crystal, system, functional, remark, result
bixbyite indium sesquioxide, "Y on the In site, C2 site of the In sublattice, no net charge, 1x10^20 defects per cm^3", PBEsol (partly with r2SCAN force constants) + T-matrix and Boltzmann transport, the same calculation in r2SCAN missed its lab check, mean phonon-defect scattering rate from the force-constant change alone (0.5 THz) 0.0029 ns⁻¹; mean phonon-defect scattering rate from the force-constant change alone (1 THz) 0.045 ns⁻¹; mean phonon-defect scattering rate from the force-constant change alone (1.5 THz) 0.24 ns⁻¹; mean phonon-defect scattering rate from the force-constant change alone (2 THz) 0.97 ns⁻¹; mean phonon-defect scattering rate from the force-constant change alone (3 THz) 6.1 ns⁻¹; mean phonon-defect scattering rate from the force-constant change alone (4 THz) 5.4 ns⁻¹
OH* on Mo(111), slab cell with a surface area of 1.2 nm², r2SCAN+rVV10//rev-vdW-DF2, the surface itself rearranges; at best metastable in rev-vdW-DF2, "mean formation energy per adsorbate (14.1 per nm², against H2O(g) and H2(g)) -1.18 eV"
gas-phase dissociation SiCpF⁺ → SiCp + F⁺, -, ωB97M-V//ωB97X-D3(BJ), not checked against measurements, dissociation energy at 0 K 15.53 eV
C2H2 adsorbed on amorphous SiO2 with 4.1 OH per nm², "coverage 0.69 per nm², reacted: 1 of its C on 1 O, 1 of its C on 1 Si, inserted into a surface bond, and in the surface 1 Si-O bond opened", RPBE-D3//r2SCAN+rVV10, "the same calculation in r2SCAN+rVV10 missed its lab check; one small patch, and a learned potential made the glass; the surface is metastable, as it has a lower form; other products may be lower", reactive adsorption energy from the gas (negative if exothermic) -1.32 eV
reaction CH3CF3(g) + e⁻ → CF3⁻(g) + CH3⁺(g) + e⁻, "parent molecule: 1,1,1-trifluoroethane", r2SCAN-D4//ωB97X-D3(BJ), not checked against measurements, thermochemical threshold energy at 0 K 12.66 eV
Al substituting for Rh at the coincidence interface of RhAl(110) with O-terminated α-quartz SiO2(0001), "one antisite atom per 1.25 nm², matched at 10:6 surface cells, rotated by 0°, SiO2 strained by 0.9% and -1.1%", r²SCAN, "not checked against measurements; an idealized interface, with no sites tried inside the SiO2; the partner has distorted", segregation energy from a substitutional site in bulk RhAl (negative if bound) (most stable site) -5.65 eV
"the aqueous conversion of [TiO(C2F3O2)(OH)(H2O)3] (distorted octahedral, singlet, ligand bound by 1 carboxyl O) to [TiO(C2F3O2)(OH)(H2O)2] (square pyramidal, singlet, ligand bound by 1 carboxyl O)", "balanced by liquid water; ligand, in any protonation state: trifluoroacetate", ωB97M-V/SMD//B3LYP-D4 with no outer waters, not checked against measurements, standard Gibbs energy change at 25 °C 2.8 kJ/mol
EI fragmentation MgH + e⁻ → H⁺ + Mg + 2e⁻ in the gas phase, -, r2SCAN-D4//ωB97X-D3(BJ), not checked against measurements, thermochemical threshold energy at 0 K 15.13 eV